Simulation summary

## Nb2FeNiSn2 (space group I-42d)
r2SCAN + SOC results
spin splitting of the valence band: 18 meV
spin-orbit-induced spin splitting in the conduction band: 0.00 meV

## RaYAgS₃ (radium yttrium silver sulfide) (space group #12)
r2SCAN + SOC results
spin splitting of the valence band: 0.00 meV
spin-splitting coefficient α_VB: 0.00 eV Å
spin-orbit-induced spin splitting in the conduction band: 0.00 meV
spin-splitting coefficient α_CB: 0.00 eV Å

## MgBr2·9H2O (space group C2/c)
r2SCAN + SOC results
spin splitting of the valence band: 0.00 meV
spin-splitting coefficient α_VB: 0.00 eV Å
spin-orbit-induced spin splitting in the conduction band: 0.00 meV
spin-splitting coefficient α_CB: 0.00 eV Å

## Rb₂PdBr₄Cl₂ (space group #139)
r2SCAN + SOC results
spin splitting of the valence band: 0.00 meV
spin-splitting coefficient α_VB: 0.00 eV Å
spin-orbit-induced spin splitting in the conduction band: 0.00 meV
spin-splitting coefficient α_CB: 0.00 eV Å